First-principles data

Within ωB97X-D3(BJ), the gas-phase conversion of RuOF₄ to RuO(SiH₃)F₃ via silylation by Si₂H₆ with release of SiH₃F is found to have a d(Ru-F) for the reacting bond of reactant 1 of 1.83 angstrom, a Ru–F Mayer bond order in the first reactant (reacting bond) of 0.83, a Ru Hirshfeld charge (first reactant) of 1.00 e, a reacting Si–Si bond distance in reactant 2 of 2.33 angstrom, a Mayer bond order of the reacting Si–Si bond in the second reactant of 0.95 and a Hirshfeld partial charge on Si at the reaction site of the second reactant of 0.2 e.